formula & system & method & remark & result \\
\hline
CH$_{3}$C(CH$_{2}$)NCCH$_{3}$* → CH$_{3}$C(CH)NCCH$_{3}$* + H* on the Si-terminated CoSi$_{2}$(111) surface & - & rev-vdW-DF2 & not checked against measurements & ΔE$_{r}$ (each adsorbed species calculated separately) -0.22 eV \\
lithium–antimony neutral-atom pair in isolation & interaction energy as a fraction of the bare internuclear repulsion, lowest state identified & scalar-relativistic r2SCAN & not checked against measurements & screening function Φ(R = 0.1 Å) 0.463; screening function Φ(R = 0.125 Å) 0.399; screening function Φ(R = 0.15 Å) 0.350; screening function Φ(R = 0.2 Å) 0.278; screening function Φ(R = 0.25 Å) 0.222; screening function Φ(R = 0.3 Å) 0.177 \\
aqueous [SnF3(H2O)3]⁺ & octahedral, singlet & ωB97M-V/SMD//B3LYP-D4 with no outer waters & - & HOMO level -13.365 eV; LUMO eigenvalue (state may have diffuse character) -0.303 eV; ΔG$_{solv}$ (implicit solvent) -412.6 kJ mol⁻¹; dipole moment relative to the centre of mass 11.46 D \\
conversion of H$_{3}$PO$_{4}$ and GeCl$_{3}$(OGeH$_{3}$) to P(O)(OH)$_{2}$(OGeCl$_{3}$) and GeH$_{3}$(OH) in an aqueous medium & non-ionized species at 1 mol·L⁻¹ in pure water, solvent not modeled explicitly & LC-ωPBE-D3(BJ)/SMD//B3LYP-D4 & checked against only a few measurements & free-energy change ΔG from reactants to products at 25 °C 22.0 kJ mol⁻¹ \\
*CH$_{3}$CH(C)NCHCNC(CH$_{2}$)CH$_{2}$ → *CH$_{3}$CH(C)NCHCNC(CH)CH$_{2}$ + *H over Ni(111) & - & RPBE//rev-vdW-DF2 & - & activation barrier relative to the adsorbed reactant 1.30 eV \\
Σ11 (441)/(-2-25)[1-10] asymmetric tilt grain boundary in fcc Ir & - & LAK + Landauer transport & the same calculation in r2SCAN missed its lab check & RA 0.615 fΩ m²; mean reflection coefficient for electrons arriving from the (441) grain 54.6 %; mean reflection coefficient for electrons arriving from the (-2-25) grain 55.2 %; G/A (Landauer) 0.8931 ×10¹⁵ S/m² \\
amorphous 1:1:4 indium-gallium-zinc oxide & Zn atom (bonded to 4 O; 3.22 Å from the defect) at interstitial H (charge -1; as H on metal; nearest metals Zn at 1.7 Å, In at 1.8 Å, Zn at 2.6 Å, Ga at 3.2 Å and Zn at 3.2 Å) & LAK on r2SCAN geometries & such values missed their lab check; a learned potential made the glass; usually not the lowest form at this charge & C_Q(⁶⁷Zn) 16.0 MHz \\
reaction Mo(N(CH3)2)2* + O* → Mo(CH3NCH2)(N(CH3)2)* + OH* on Mo(110) & - & rev-vdW-DF2 & this method puts whole depositions too far uphill & ΔE$_{r}$ (each adsorbed species calculated separately) 0.35 eV \\
low-density a-InGaZnO$_{4}$ model with ρ = 4.75 g·cm⁻³ & Ga atom (bonded to 4 O; 3.91 Å from the defect) at an O vacancy holding two H (charge 0; as two H on metals; the missing O was bonded to 2 In and 1 Ga; nearest metals Ga at 1.7 Å, In at 2.0 Å, In at 2.4 Å, Ga at 3.3 Å and Zn at 3.8 Å) & r2SCAN & such values missed their lab check; a learned potential made the glass & NQCC C_Q for Ga-71 21.6 MHz; electric-field-gradient (EFG) asymmetry η 0.87 \\
homogeneous gas-phase protolytic reaction between MoF$_{6}$ and N$_{2}$H$_{4}$ producing Mo(NH$_{2}$NH)F$_{5}$ and HF & - & PW6B95-D3(BJ)//ωB97X-D3(BJ) & the same calculation in ωB97M-V missed its lab check on activation energies & enthalpy barrier at 298 K with respect to the free reactants on the singlet potential energy surface 18.8 kJ mol⁻¹ \\
cassiterite (SnO$_{2}$) & C$_\text{O}$, charge state +2 & r2SCAN & such values missed their lab check & initial-state O 1s BE shift vs. pristine bulk (one atom, 3.6 Å from defect center) 0.64 eV; initial-state O 1s BE shift vs. pristine bulk (one atom, 3.7 Å from defect center) 0.69 eV; initial-state O 1s BE shift vs. pristine bulk (one atom, 3.8 Å from defect center) 0.78 eV; initial-state O 1s ΔBE referenced to the defect-free host (1 atom, distance to defect center 4.0 Å, algebraic minimum over 2 nonequivalent sites at that distance) 0.66 eV; O 1s BE shift vs. defect-free bulk in the initial-state approximation (single atom 4.0 Å from the defect centre, higher-valued of 2 environments at this distance) 1.00 eV; initial-state O 1s BE shift vs. pristine bulk (one atom, 5.3 Å from defect center) 0.86 eV \\
sphalerite-structure AlN:Gd (4.17 at.% of cations) & cell and ions relaxed to zero stress, single Al$_{46}$Gd$_{2}$N$_{48}$ SQS cell & r2SCAN+rVV10 & - & volume per cation site 21.37 Å3 \\
otherwise hydrogen-terminated Si(110) surface & reaction AsCl3(g) → AsCl2* + Cl* (dissociative adsorption) at two bonded surface atoms (bare Si and bare Si), surface cell area 1.25 nm² & HSE06-D3(BJ)//r2SCAN+rVV10 with a CCSD(T) cluster correction & not checked against measurements & precursor-state adsorption energy before reaction (negative = bound) -0.53 eV; reaction energy from separated reactants to product -3.34 eV \\
bare (0001)-oriented ruthenium surface & O atom (in C9H10O3Ru; bonded to C) of reacted tricarbonyl(2,3-dimethylbutadiene)ruthenium (split into C8H10O2Ru (on Ru) and CO (on Ru)), adsorbed at an areal density of 0.99/nm² & r2SCAN ΔSCF on r2SCAN+rVV10 geometries & not checked against measurements; other products may be lower; a charge-transfer final state, so the main line may lie higher & O 1s CLS after adding the surface's pre-adsorption work function (ref. O bonded to C in Ru(dmbd)(CO)$_{3}$ gas) -1.73 eV; final-state (screening) part of the O 1s shift (relative to O bonded to C in gaseous Ru(dmbd)(CO)3, after adding the adsorbate-free surface's work function) -2.23 eV \\
Mo on W's site beside O on Se's site in free-standing monolayer 2H-WSe2 & - & rev-vdW-DF2 & - & q at E$_{F}$ = E$_{VBM}$ + E$_{g}$/2 0.00 e \\
(100)-(2×1) Si$_{0.5}$Ge$_{0.5}$ with one H on each dimer atom & etch step (*Ge)2Ge(OH)2 + H2O(g) → (*Ge)Ge(OH)3 + *GeH (H2O breaking the Ge-Ge back bond; once the site has reacted with 1 H2O), surface unit cell of 1.22 nm² & r2SCAN+rVV10 & one random arrangement of the alloy & zero-point correction to the activation barrier from the adsorbed state -0.18 eV; zero-point contribution to the energy of the transition state above the separated reactants -0.06 eV; zero-point energy correction to the pre-reaction adsorption energy 0.12 eV; zero-point contribution to the reaction energy, referenced to the separated reactants and taken to the product 0.00 eV \\